DFT-r2SCAN run on SrBaO4 (C2/m) finished: ρ_calc = 5.244 g/cm^3, mean NN distance = 1.867 angstrom, a = 7.740 angstrom, b = 3.655 angstrom, unit-cell edge length c = 7.370 angstrom, conventional unit-cell parameter β = 118.6 °
DFT-HSE06 run on B20 ruthenium monosilicide, (001) in-plane biaxial strain of +2.25% finished: ρ_calc = 8.156 g/cm^3, mean NN distance = 2.374 angstrom, minimum distance from Ru to its nearest neighbors = 2.374 angstrom, maximum distance from Ru to its first-shell neighbors = 2.908 angstrom, ε_⊥ (normal to the (001) plane) = -2.109 % [expt.: unstrained RuSi (cubic, T^4, P213): density 8.3 g/cm³]
DFT-r2SCAN run on Mg2ZrCu4Ge (P4/mmm) finished: ρ_calc = 6.338 g/cm^3, mean NN distance = 2.697 angstrom, a = 4.203 angstrom, unit-cell edge length c = 6.920 angstrom, average distance from the Cu site to its 14 nearest neighbors = 2.899 angstrom
DFT-r2SCAN run on RbYTe2 (R-3m) finished: ρ_calc = 4.738 g/cm^3, mean NN distance = 3.249 angstrom, a = 4.521 angstrom, unit-cell edge length c = 25.51 angstrom, average distance from the Y site to its 6 nearest neighbors = 3.116 angstrom